First-principles data

compound & symmetry & theory & shortest bond length from La to its first coordination sphere [Å] & d_max from La to its first coordination shell [Å] \\
\hline
monoclinic LaPd₄Al₃ & C2/m, no. 12 & r²SCAN & 3.154 & 3.156 \\